CuNi3 (100) surface (space group No. 44), 3.7 Å thick; PET-OMat-S (machine-learned potential); surface energy σ: 2.23 J/m2
Ta4Nb5 (space group P-3m1); r²SCAN+SOC; average DOS within approximately ±0.2 eV of the Fermi level: 1.339 states/eV per atom
stannite Cu2HgSiTe4, substitutional Pd impurity at the Cu site (Pd_Cu), 12.5% Pd-doped; HSE06; computed widest DOS gap near the Fermi level EF: 0.516 eV; computed energy of the lowest unoccupied state relative to the highest occupied state: 0.000 eV
Cl3CuRb (100) surface (space group No. 140), 14.1 Å thick; r2SCAN; surface energy σ: 0.16 J/m2
Ge3Ir7NiSn (space group No. 8); SevenNet-l3i5 (machine-learned potential); enthalpy of formation: -0.10 eV/atom
HgInPSe (11-20) surface (space group No. 160), 10.5 Å thick; BEEF-vdW; electron affinity χ: 4.76 eV
Ca2Ga3SiZn4 (space group No. 115); r²SCAN-L; average DOS within approximately ±0.4 eV of the Fermi level: 0.308 states/eV per atom
AlCuZr (space group No. 187), neutral antisite Cu on the Al sublattice (Cu_Al), cell size N_atoms = 36; HSE06; average DOS within approximately ±0.4 eV of the Fermi level: 0.500 states/eV per atom